First-principles data

According to harmonic transition-state theory on RPBE//rev-vdW-DF2, the reaction Ni(CH2CHCH2)(Cp)* → Ni(CH2CHCH)(Cp)* + H* on Al/Ni-terminated NiAl(110) precovered with 5.3 CH3 per nm² (0.94 nm² cell) (remark: may be too fast, as any rise to the separated fragments isn't counted) has a log₁₀ of the reaction probability per gas-surface collision at 300 °C, without blocking by the layer of -21.2.